According to rev-vdW-DF2, Al(C2H5)3* on Al3Ta(110) (Al-terminated) with 15.1 F per nm² pre-adsorbed (1.4 nm² cell) (remark: this method missed its lab check on clean surfaces; the surface itself rearranges; the layer has a lower arrangement that the search missed; the search may have missed a lower arrangement of the layer; may include a further rebuilding of the surface) has an adsorption energy E_ads (negative = bound) of -1.01 eV.
According to r2SCAN+rVV10//rev-vdW-DF2, adsorbed MoOI3 on the Mo–Si-terminated t-MoSi2(110) surface (t = tetragonal) (remark: the same calculation in rev-vdW-DF2 missed its lab check) has an adsorption energy E_ads (negative = bound) of -5.56 eV and a formation energy taking Mo(s), HI(g), H2O(g) and H2(g) as the reference states of -6.39 eV.
At the HSE06-D3//r2SCAN+rVV10 level, AsH3 on a fluorinated rutile TiO2(110) slab with 5.2 terminal and 5.2 bridging F per square nanometre (coverage 0.87 per nm², intact) (remark: not checked against measurements; depends on the slab's thickness; the surface is metastable, as it has a lower form) shows an adsorption energy (negative if bound) of -0.29 eV.
At the r2SCAN+rVV10 level, OH adsorbed on bare TiC(100) (coverage 0.82 per nm², intact) (remark: this method missed its lab check; at best metastable, as a reacted form is lower in r2SCAN+rVV10) shows an adsorption energy (negative if bound) of -2.70 eV.
According to HSE06-D3//r2SCAN+rVV10, SiMe2(NMe2)2 adsorbed on bare wurtzite ZnO(10-10) (coverage 0.75 per nm², intact) (remark: not checked against measurements) has an adsorption energy (negative if bound) of -2.04 eV.
According to r2SCAN+rVV10, iPrOH adsorbed on Si(100)-(2×1), with one F on each dimer atom (coverage 0.85 per nm², intact) (remark: not checked against measurements) has an adsorption energy (negative if bound) of -0.67 eV.
According to RPBE//rev-vdW-DF2, SiH4 coadsorbed with a pre-existing C6H6 adlayer (1.7 per nm²) on Si-terminated C54-TiSi2(111) (1.82 nm² cell) (remark: the same calculation in rev-vdW-DF2 missed its lab check on clean surfaces; a pose with a barely broken bond is lower; an adsorbed state may be short-lived) has an adsorption energy E_ads (negative = bound) of 0.07 eV.
At the RPBE-D3//r2SCAN+rVV10 level, ZnEt2 adsorbed on graphite(0001) (coverage 0.77 per nm², intact) (remark: not checked against measurements) shows an adsorption energy (negative if bound) of -0.56 eV.